Crystal	Symmetry	System	Functional	Remark	E_seg per N atom (bulk → relaxed cleavage surface, negative values weaken cohesion) [eV]	Relative change in relaxed cleavage energy compared with the pristine crystal [%]	Ideal work of separation to form two relaxed surfaces [J m⁻²]
Si (elemental silicon)	No. 227	cleavage fracture on a (111) plane decorated with N_Si substitutional defects, N coverage 1.95 atoms nm⁻² or 1 per 4 primitive 1×1 cells, no net cell charge, cleavage through a 2.36 Å interlayer gap	DFT-r2SCAN	not checked against measurements; may depend on the slab's thickness; less certain, as the guest may lift the face's reconstruction	-1.41	-14.6	2.59
Cu (copper)	No. 225	decohesion at a (111) layer of interstitial nitrogen atoms, N coverage 4.52 atoms nm⁻² or 1 per 4 primitive 1×1 cells, no net cell charge, cleavage through a 2.06 Å interlayer gap	r2SCAN+rVV10 on r2SCAN geometries	not checked against measurements	-0.69	-13.4	3.23